BaMg2S3 (Immm), temperature: 1200 by PET-MAD, by classical dynamics at 300 K → linear CTE at 300 K (MD, universal potential) 16.9 ×10⁻⁶ K⁻¹
scandium nickel silicide (ScNi2Si2) (I4/mmm), temperature: 1600 by PET-MAD, by classical dynamics at 300 K → linear CTE at 300 K (MD, universal potential) 13.1 ×10⁻⁶ K⁻¹